We ran r²SCAN+rVV10 on Cs3TlCa2Cl9 (P-3m1) and found that its nearest neighbours (Ca–Cl) is 2.68 Å, its nearest neighbours (Tl–Cl) is 2.77 Å and its nearest neighbours (Cs–Cl) is 3.81 Å.

When Rb2MnV2O7 (P4_2/mnm) is calculated with r²SCAN+U, the nearest neighbours (V–O) is 1.65 Å, the nearest neighbours (Mn–O) is 2.03 Å and the nearest neighbours (Rb–O) is 2.79 Å.

We ran r²SCAN+rVV10 on ordered Sr0.5Ca0.5YTe2 (P2/m) and found that its nearest neighbours (Y–Te) is 3.08 Å, its nearest neighbours (Ca–Te) is 3.17 Å and its nearest neighbours (Sr–Te) is 3.22 Å.

We ran r²SCAN+rVV10 on CsRb5Cl6 (C2/m) and found that its nearest neighbours (Rb–Cl) is 3.22 Å and its nearest neighbours (Cs–Cl) is 3.40 Å.

When Sc4MgRh2 (R-3m) is calculated with r²SCAN, the nearest neighbours (Sc–Rh) is 2.54 Å and the nearest neighbours (Sc–Mg) is 2.87 Å.

When Y3Mg3AuZn2 (P-62m) is calculated with r²SCAN, the nearest neighbours (Mg–Au) is 2.78 Å, the nearest neighbours (Mg–Zn) is 2.89 Å and the nearest neighbours (Y–Zn) is 3.09 Å.

When Ti3Nb2Pt (Cmmm) is calculated with r²SCAN, the nearest neighbours (Ti–Nb) is 2.74 Å and the nearest neighbours (Ti–Pt) is 2.74 Å.

We ran r²SCAN on LaAg2F6 (C2/m) and found that its nearest neighbours (Ag–F) is 2.19 Å and its nearest neighbours (La–F) is 2.33 Å.

When ordered Li2Zr0.5Ti0.5O3 (C2) is calculated with r²SCAN, the nearest neighbours (Ti–O) is 1.94 Å, the nearest neighbours (Li–O) is 2.04 Å and the nearest neighbours (Zr–O) is 2.08 Å.

We ran r²SCAN+U on Ba3Np2O7 (I4/mmm) and found that its nearest neighbours (Np–O) is 2.22 Å and its nearest neighbours (Ba–O) is 2.51 Å.

We ran r²SCAN+rVV10 on C14H28N4O18S2V2 (P-1) and found that its nearest neighbours (N–H) is 1.03 Å, its nearest neighbours (H–C) is 1.09 Å, its nearest neighbours (C–O) is 1.24 Å, its nearest neighbours (O–S) is 1.46 Å and its nearest neighbours (V–O) is 1.59 Å.

We ran r²SCAN on CuCoTiS4 (Imma) and found that its nearest neighbours (Cu–S) is 2.24 Å, its nearest neighbours (Co–S) is 2.31 Å and its nearest neighbours (Ti–S) is 2.41 Å.

When Ag2SnBi (Pbcm) is calculated with r²SCAN+rVV10, the nearest neighbours (Ag–Ag) is 2.78 Å, the nearest neighbours (Ag–Sn) is 2.85 Å and the nearest neighbours (Ag–Bi) is 2.98 Å.

We ran r²SCAN on Ca4Mg3In (R-3m) and found that its nearest neighbours (Ca–In) is 3.33 Å and its nearest neighbours (Ca–Mg) is 3.34 Å.

We ran r²SCAN on BaPt2Ga (P63/mmc) and found that its nearest neighbours (Pt–Ga) is 2.60 Å and its nearest neighbours (Ba–Pt) is 3.29 Å.

When SrMg3Cu (Pm-3m) is calculated with r²SCAN, the nearest neighbours (Mg–Cu) is 2.52 Å and the nearest neighbours (Sr–Mg) is 3.57 Å.

When InTe2 (C2/m) is calculated with r²SCAN+rVV10, the nearest neighbours (Te–Te) is 2.74 Å and the nearest neighbours (In–Te) is 2.87 Å.

We ran r²SCAN+rVV10 on Cs2Li2ThSe4 (C2/m) and found that its nearest neighbours (Li–Se) is 2.56 Å, its nearest neighbours (Th–Se) is 2.90 Å and its nearest neighbours (Cs–Se) is 3.64 Å.

We ran r²SCAN on Mg2Zn2In3 (Cmmm) and found that its nearest neighbours (Zn–Zn) is 2.50 Å, its nearest neighbours (Zn–In) is 2.67 Å, its nearest neighbours (Mg–Zn) is 2.82 Å and its nearest neighbours (In–In) is 3.02 Å.

When GdPtGe2 (Immm) is calculated with r²SCAN, the nearest neighbours (Ge–Ge) is 2.40 Å, the nearest neighbours (Pt–Ge) is 2.49 Å and the nearest neighbours (Gd–Ge) is 3.01 Å.

We ran r²SCAN on CrMnFeAs (F-43m) and found that its nearest neighbours (Cr–As) is 2.55 Å, its nearest neighbours (Cr–Mn) is 2.55 Å and its nearest neighbours (Mn–Fe) is 2.55 Å.

We ran r²SCAN on Y6Mg23S (Fm-3m) and found that its nearest neighbours (Y–S) is 2.78 Å and its nearest neighbours (Mg–Mg) is 2.91 Å.

We ran r²SCAN+U on K4Cu3F10 (I4/mmm) and found that its nearest neighbours (Cu–F) is 1.89 Å and its nearest neighbours (K–F) is 2.62 Å.

When Y5CTe5 (C2/m) is calculated with r²SCAN+rVV10, the nearest neighbours (Y–C) is 2.51 Å and the nearest neighbours (Y–Te) is 2.99 Å.

We ran r²SCAN on ordered YTaGe0.5Si0.5 (P4mm) and found that its nearest neighbours (Ta–Si) is 2.71 Å, its nearest neighbours (Ta–Ge) is 2.77 Å, its nearest neighbours (Y–Ge) is 2.96 Å and its nearest neighbours (Y–Si) is 2.97 Å.

We ran r²SCAN on NiBiSb (Pmn2_1) and found that its nearest neighbours (Ni–Sb) is 2.53 Å and its nearest neighbours (Ni–Bi) is 2.65 Å.

When SrBi5O9 (P1) is calculated with r²SCAN+rVV10, the nearest neighbours (Bi–O) is 2.04 Å and the nearest neighbours (Sr–O) is 2.47 Å.

When BaFePuO6 (P-31c) is calculated with r²SCAN+U, the nearest neighbours (Pu–O) is 2.00 Å, the nearest neighbours (Fe–O) is 2.03 Å and the nearest neighbours (Ba–O) is 2.69 Å.

When Ba3PtAg2 (P2/m) is calculated with r²SCAN, the nearest neighbours (Ag–Ag) is 2.88 Å and the nearest neighbours (Ba–Pt) is 2.96 Å.

We ran r²SCAN+rVV10 on AgBeCl4 (I-4) and found that its nearest neighbours (Be–Cl) is 2.03 Å and its nearest neighbours (Ag–Cl) is 2.46 Å.

When Ca5Ga3 (I4/mcm) is calculated with r²SCAN, the nearest neighbours (Ga–Ga) is 2.44 Å and the nearest neighbours (Ca–Ga) is 3.17 Å.

When Li2V6O13 (C2/m) is calculated with r²SCAN+U, the nearest neighbours (V–O) is 1.64 Å and the nearest neighbours (Li–O) is 1.96 Å.